First-principles data

adatom of vanadium on free-standing monolayer 2H-MoS2 by hybrid DFT (HSE06) (remark: such values missed their lab check) → (+1/0) defect level above the top of the valence band 1.50 eV, (+1/0) defect level below the bottom of the conduction band 0.73 eV, (+1/0) transition level referenced to vacuum -4.88 eV
iron atom replacing hafnium in a free-standing 1T-HfSe2 monolayer by hybrid DFT (HSE06) (remark: a shallow level, mostly set by the cell's size; depends on the cell's size; such values missed their lab check) → (0/-1) defect level above the top of the valence band 0.22 eV, (0/-1) defect level below the bottom of the conduction band 1.14 eV, (0/-1) transition level referenced to vacuum -5.91 eV
macedonite (lead(II) titanate), Ir_{Ti} defect by DD-RSH-CAM (remark: spin-orbit coupling matters here, and is left out; less sure for a partly filled d or f shell; a lower state may be missing; a charge may not be stable) → (-1/-2) defect level above the top of the valence band 3.06 eV, (-1/-2) defect level below the bottom of the conduction band 0.80 eV, (-2/-3) defect level above the top of the valence band 3.18 eV, (-2/-3) defect level below the bottom of the conduction band 0.68 eV
adsorbed Pt adatom on a free-standing pentagonal PdSe2 sheet one layer thick by hybrid DFT (HSE06) (remark: the same atoms are lower as another defect; such values missed their lab check) → (0/-1) defect level above the top of the valence band 1.50 eV, (0/-1) defect level below the bottom of the conduction band 0.72 eV, (0/-1) transition level referenced to vacuum -4.48 eV